Computed values

elementary step Ta(CO)3* + * → Ta(CO)2* + CO* on Al-terminated Al3Ta(110) / rev-vdW-DF2 / r(Ta···C) of the scissile bond in the transition structure 3.12 Å / imaginary frequency of the transition state (magnitude, rigid slab) 93 cm^-1 / q_Bader(ads) at the TS -1.53 e / zero-point energy correction to the forward activation energy -0.04 eV
reaction TaCp(NH)(CO)2* → TaCp(NH)(CO)* + CO* on N-terminated ε-TaN(10-11) / rev-vdW-DF2 / r(Ta···C) of the scissile bond in the transition structure 2.59 Å / imaginary frequency of the transition state (magnitude, rigid slab) 35 cm^-1 / q_Bader(ads) at the TS -2.46 e / zero-point energy correction to the forward activation energy -0.02 eV